First-principles data

| crystal | space group | system | method | remark | result |
|---|---|---|---|---|---|
| bare copper (111) facet | - | etch step HCl(g) → Cl (on 3 Cu) + H (on 3 Cu) (HCl breaking its H-Cl bond), 0.88 nm² surface cell | r2SCAN+rVV10 | - | Cl-H separation at the saddle point (bond broken in the reaction) 1.57 Å; ω_imag at the TS, lower bound on its absolute value 700 1/cm |
| polar orthorhombic (Pca21) HfO2 with Sc on 6.25% of the cation sites and compensating vacancies on 1.56% of the O sites | - | (001) layer biaxially strained by -2%, one Hf30Sc2O63 quasirandom cell, no configurational averaging | GGA-PBEsol | not checked against measurements | mean static dielectric constant at fixed strain 20.7; ε_⊥ (static, normal to the film plane, fixed strain) 22.0; ⟨ε_∞⟩ 5.11; ε_11^S (static, a = long axis) 18.4; ε_22^S (static) 21.7; ε_cc(0) at fixed strain, c being the polar axis 22.0 |
| hexagonal carborundum (SiC) | P63mc | double Shockley stacking fault (6,2) on (0001), polytype 4H, Zhdanov numbers along the outward normal of the Si face, biaxially compressed by 2% in-plane | HSE06 on r2SCAN geometries | not checked against measurements | planar fault energy 28.6 mJ/m² |
| zinc-blende GeSi | F-43m | interstitial Ni, ordered model, neutral, 1e20 defects/cm³ | HSE06 (partly with r2SCAN force constants) + T-matrix and Boltzmann transport | the same calculation in r2SCAN missed its lab check; the real, disordered material conducts heat much less well; rough, as an atom is too loosely held to be harmonic | average defect scattering rate of 0.5 THz phonons from the force-constant difference alone 0.0024 ns⁻¹; average defect scattering rate of 1 THz phonons from the force-constant difference alone 0.043 ns⁻¹; average defect scattering rate of 1.5 THz phonons from the force-constant difference alone 0.27 ns⁻¹; average defect scattering rate of 2 THz phonons from the force-constant difference alone 1.6 ns⁻¹; average defect scattering rate of 3 THz phonons from the force-constant difference alone 36 ns⁻¹; average defect scattering rate of 4 THz phonons from the force-constant difference alone 48 ns⁻¹ |
| reactant complex of the gas-phase reaction Zr(N(CH3)2)4 + Si(OH)(NH2)3 → Zr(OSi(NH2)3)(N(CH3)2)3 + HN(CH3)2 | - | singlet; second reactant: a molecular model of a silanol on nitride; surface modeled: silicon nitride | PW6B95-D3(BJ)//ωB97X-D3(BJ) | not checked against measurements | enthalpy change from the free reactants at 298 K -63.3 kJ mol⁻¹ |
| In-Ga-Zn oxide (amorphous, 5:1:6 metal atomic ratio) | - | O atom (of a hydroxyl; neighbours Zn at 2.10 Å (which has 4 O), In at 2.28 Å (5 O), In at 2.36 Å (6 O); H at 0.998 Å; 1.0 Å from the defect) at interstitial H (charge +1; as a hydroxyl; nearest metals Zn at 2.5 Å, In at 2.6 Å, In at 2.7 Å, In at 3.1 Å and Ga at 3.2 Å) | r²SCAN | not checked against measurements; a learned potential made the glass; without the cell's charged background, about 0.2 eV higher per unit of positive charge; with the core hole its sign may differ | initial-state ΔBE(O 1s) vs. the O mean in the defect-free film 0.69 eV; initial-state contribution to the O 1s binding energy shift, referenced to the same atom with no defect present 1.06 eV |
| polar orthorhombic (Pca21) ZrO2 with Lu on 6.25% of the cation sites and compensating vacancies on 1.56% of the O sites | - | (001) layer biaxially strained by 0%, one Zr30Lu2O63 quasirandom cell, no configurational averaging | GGA-PBEsol | not checked against measurements | mean static dielectric constant at fixed strain 26.1; ε_⊥ (static, normal to the film plane, fixed strain) 28.0; ⟨ε_∞⟩ 5.43; ε_11^S (static, a = long axis) 22.2; ε_22^S (static) 28.0; ε_cc(0) at fixed strain, c being the polar axis 28.0 |
| H-decorated O vacancy close to the interface of HfO2 on Si(001) | - | 0.3 Å into the amorphous HfO2 from interface 1, the upper (001) face of Si against HfO2 | TASK | one site in one model; the passivant doesn't stay bonded at the defect; its depth differs with its charge; the same calculation in HSE06 missed its lab check | trap energy E_T − E_V for the +1/-1 transition, referenced to the Si valence band 0.96 eV |
| pristine (111) facet of Ag | - | ordered monolayer of the phosphonic acid C18H39O3P (R-PO(OH)2 → RPO3H* + ½ H2, R = octadecyl), areal density 3.97 nm⁻², 2-molecule supercell | optB88-vdW on rev-vdW-DF2 geometries | not checked against measurements | grafting energy per molecule from the vapour onto the ungrafted surface (favourable when negative) -3.31 eV |
| diamond cubic elemental silicon | Fd-3m | Ta_Si center, charge 0, spin 1/2, about D2d symmetry, nucleus: Si with 4 Si at 2.36 Å, 8.04 Å from the atom with the most spin, mean of 8 alike | r2SCAN on HSE06 geometries | - | site spin magnetisation (Voronoi-cell integration) 0.001 electrons |
| fluorinated (-111) surface of monoclinic HfO2 with 18.3 F atoms per nm² | - | reaction Hf* + 4 F* + 2 Hacac(g) → Hf vacancy + HfF2(acac)2(g) + 2 HF(g) at a top Hf atom (originally bonded to already come out onto the surface, 6.3 Å from its site, and has 6 F), on a reconstructed surface, cell area 1.31 nm² | RPBE//r2SCAN+rVV10 | r2SCAN+rVV10 missed its lab check on which materials etch; the surface has many rebuilt forms, and lower ones may exist; the surface is metastable, as it has a lower form | total reaction energy per atom removed 1.22 eV |
| clean (110) surface of tungsten | - | reaction Hf(MeCp)2Me(OMe) → C14H19HfO* + H* (by C-H scission; Hf(MeCp)2Me(OMe) = methoxo(methyl)bis(methylcyclopentadienyl)hafnium) at a full inhibitor layer of aniline (bound by aniline → C6H6N* + ½ H2; 2.0 per nm²), 1.48 nm² supercell, gas pressure 10 Pa | transition-state theory on optB88-vdW//r2SCAN+rVV10 | not checked against measurements; assumes that the H is carried off; with estimated vibrations | common logarithm of the net per-site reaction rate in s⁻¹ at 150 °C, competition from other reactions ignored 1.7; common logarithm of the net per-site reaction rate in s⁻¹ at 250 °C, competition from other reactions ignored 0.5; common logarithm of the net per-site reaction rate in s⁻¹ at 350 °C, competition from other reactions ignored -0.2 |